Density, by material and method

MnSO4·H2O (C2/c). Calculations give 2.99 g/cm³ with r2SCAN+U+rVV10 and 2.91 g/cm³ with r2SCAN+U. Measurements give 2.95 g/cm³ (szmikite) and 3 g/cm³ (szmikite).

Pb3Mg3(TeO6)(PO4)2 (P321). Calculations give 5.74 g/cm³ with DFT-r2SCAN, 5.77 g/cm³ with r2SCANh and 5.82 g/cm³ with r2SCAN+rVV10. Measurements give 5.763 g/cm³ (trigonal, calculated from X-ray cell) and 5.774 g/cm³ (trigonal, polycrystal, calculated from X-ray cell).

Be4B (P4/nmm). Calculations give 1.98 g/cm³ with DFT-r2SCAN and 1.98 g/cm³ with DFT-PBE. In the lab it is 1.94 g/cm³ (tetragonal, theoretical density) and 2.1 g/cm³ (pycnometry).

V3B4 (Immm). Calculations give 5.45 g/cm³ with DFT-PBE, 5.541 g/cm³ with DFT-PBEsol and 5.51 g/cm³ with DFT-r2SCAN. Experiment gives 5.46 g/cm³ (X-ray).